First-principles data

Ba1 Bi2 O4 [R-3m] / r2SCAN+rVV10 / V/N: 20.2 Å3/atom
Mo3 P2 V1 [Immm] / DFT (r2SCAN) / modulus of elasticity in shear: 125 GPa / elastic modulus (E): 321 GPa / Poisson's ratio: 0.28 / crystal density: 8.09 g/cm3 / bulk modulus of elasticity: 244 GPa / A_U: 0.32
Fr1 Mn1 P1 [P4/nmm] / hybrid DFT (HSE06) / calculated bandgap energy: 1.24 eV
Au1 Cu1 Ni1 Zn1 [Pmmm] / DFT (r2SCAN) (remark: metallic, and in good metals electrons carry most of the heat) / electronic thermal conductivity from the Wiedemann–Franz law at 300 K: 140 W/(m K) / bulk/shear modulus ratio: 2.62 / longitudinal acoustic velocity: 4.53 km/s / transverse sound velocity: 2.28 km/s / average sound velocity: 2.56 km/s / T_D: 323 K / κ_ph,min: 0.91 W/(m K)
Ba1 F5 In1 [P21/c] / r2SCAN shifted to the HSE06 gap / long-wavelength index of refraction: 1.50 / ion-clamped dielectric constant: 2.25 / refractive index at 589 nm: 1.51 / optical birefringence (λ → ∞): 0.019 / birefringence value (Δn) at λ = 589 nm: 0.020 / Abbe number: 84
Au1 Pt3 Zn8 [I4/mmm] / DFT (r2SCAN) / number of 5d electrons per platinum atom in filled states: 9.5 / occupied Pt 5d band centre relative to E_F: -3.41 eV / number of 5d electrons per gold atom in filled states: 9.8 / occupied Au 5d band centre relative to E_F: -5.22 eV / number of 3d electrons per zinc atom in filled states: 10 / occupied Zn 3d band centre relative to E_F: -7.30 eV
C30H24CoN8O10 [P-1] / r2SCAN+rVV10 / bulk/shear modulus ratio: 2.16 / longitudinal acoustic velocity: 5.21 km/s / transverse sound velocity: 2.79 km/s / average sound velocity: 3.11 km/s / T_D: 441 K / κ_ph,min: 1.4 W/(m K)
Mg2 Mn1 O6 Sb1 [P1] / r2SCAN+U / energy above hull (E_hull): 30 meV per atom / crystal density: 5.03 g/cm3 / E_form (SOC): -2.323 eV atom⁻¹
Br1 I1 Pa1 [C2/m] / r2SCAN+rVV10 shifted to the HSE06 gap / calculated blueshift of the absorption onset from the bandgap: 0.16 eV / direct-transition absorption onset at α = 10 × 10⁴ cm⁻¹: 0.60 eV / linear absorption coefficient (direct transitions, 589 nm): 34 per μm / ideal solar cell efficiency for a 0.5 μm thick absorber with direct absorption only: 7.7 %
C10H6F4I2N2S [P-1] / r2SCAN+rVV10 shifted to the HSE06 gap / long-wavelength index of refraction: 1.88 / ion-clamped dielectric constant: 3.55 / refractive index at 589 nm: 1.96 / optical birefringence (λ → ∞): 0.343 / birefringence value (Δn) at λ = 589 nm: 0.407 / Abbe number: 15
Cu2 La3 Pd3 [Cmcm] / DFT (r2SCAN) / lightness (L*): 74 / a*: 4 / b* coordinate in CIELAB colour space: 0.00 / CIELAB chroma C*: 4
BaMgAl2Sn [Imm2] / DFT (r2SCAN) / modulus of the magnesium nuclear quadrupole coupling e²Qq/h: 4.44 MHz / highest NQR transition frequency for Mg: 1.26 MHz / principal EFG component V_zz at the Sn site: -15.1 ×10²¹ V/m² / η of the EFG at Sn: 0.16
Au1 Rh2 Sn4 [R-3m] / DFT (r2SCAN) / plasma energy ħω_p: 5.84 eV / root-mean-square Fermi velocity: 8.64 ×10⁵ m/s / ρλ: 12.7 ×10⁻¹⁶ Ω m² / ω_p,min: 4.22 eV / largest principal plasma frequency: 6.50 eV / ρλ product along the best axis: 10.2 ×10⁻¹⁶ Ω m²
Ga8 Pd1 Zr2 [P4/mmm] / DFT (r2SCAN) / principal EFG component V_zz at the Zr site: -2.43 ×10²¹ V/m² / η of the EFG at Zr: 0.00 / modulus of the zirconium nuclear quadrupole coupling e²Qq/h: 10.3 MHz / highest NQR transition frequency for Zr: 3.10 MHz / principal EFG component V_zz at the Pd site: 2.24 ×10²¹ V/m² / η of the EFG at Pd: 0.00
Hf1 Mo2 Ta6 [C2/m] / DFT (r2SCAN) / orbital-resolved DOS at E_F for Hf 5d (eV⁻¹ per Hf atom): 0.70 / orbital-resolved DOS at E_F for Ta 5d (eV⁻¹ per Ta atom): 0.87 / orbital-resolved DOS at E_F for Mo 4d (eV⁻¹ per Mo atom): 0.59
Ge1 Si1 [P-3m1] / DFT (r2SCAN) / energy above hull (E_hull): 27 meV per atom / cohesive energy of the solid: 4.25 eV atom⁻¹ / crystal density: 3.91 g/cm3
Au2 In4 Sc5 [Pbam] / DFT (r2SCAN) / density of states at the Fermi level: 0.55 per eV per atom
Co3 Sb4 Th3 [I-43d] / DFT (r2SCAN) / Bader partial charge averaged over Th sites: 1.67 e / Bader partial charge averaged over Co sites: -0.60 e / Bader partial charge averaged over Sb sites: -0.80 e
Au1 Fe2 Pd6 [C2/m] / DFT (r2SCAN) / number of 3d electrons per iron atom in filled states: 6.4 / occupied Fe 3d band centre relative to E_F: -3.87 eV / number of 4d electrons per palladium atom in filled states: 9.4 / occupied Pd 4d band centre relative to E_F: -2.80 eV / number of 5d electrons per gold atom in filled states: 9.7 / occupied Au 5d band centre relative to E_F: -4.66 eV
YIn2 [Imma] / DFT (r2SCAN) / V/N: 25.6 Å3/atom
Ge1 Rh4 Zn3 [R-3m] / DFT (r2SCAN) / avg. Im ε_inter for λ from 800 to 2500 nm: 17
Au1 Fe1 Y4 [C2/c] / DFT (r2SCAN) / V/N: 26.6 Å3/atom
Cu4 Ge3 La2 Sn1 [P-4m2] / DFT (r2SCAN) / density of states at the Fermi level: 0.36 per eV per atom
Ag2 Bi3 Na1 S6 [C2/m] / DFT (r2SCAN) / Bader partial charge averaged over Na sites: 0.86 e / Bader partial charge averaged over Ag sites: 0.50 e / Bader partial charge averaged over Bi sites: 1.35 e / Bader partial charge averaged over S sites: -0.98 e
LiNbO3-type lead nickelate / r2SCAN+U shifted to the HSE06 gap / n(E ⊥ c) at 589 nm: 2.89 / n (E ∥ c, λ = 589 nm): 2.65
BiNpCl2F6 [Pmmn] / r2SCAN+rVV10 / energy above hull (E_hull): 110 meV per atom / cohesive energy of the solid: 4.32 eV atom⁻¹ / crystal density: 5.56 g/cm3 / E_form (SOC): -2.757 eV atom⁻¹
H1 La2 N1 Te1 [I-4m2] / r2SCAN shifted to the HSE06 gap / n(E ⊥ c) at 589 nm: 3.00 / n (E ∥ c, λ = 589 nm): 2.98
C12H30IN6NaO6 [R-3] / r2SCAN+rVV10 / calculated lowest direct bandgap: 4.12 eV / calculated E_g^SOC: 3.92 eV
cesium plutonyl chloride [C2/m] / r2SCAN+rVV10 / compression modulus: 18 GPa
Sc8NiAu2 [C2/m] / DFT (r2SCAN) / N(E_F) including spin-orbit coupling: 0.48 per eV per atom
KOH·H2O [P21/c] / DFT (r2SCAN) / splitting of the top two valence bands: 0.00 eV
Cu1 Rh1 S2 [P21/m] / DFT (r2SCAN) / splitting of the top two valence bands: 0.01 eV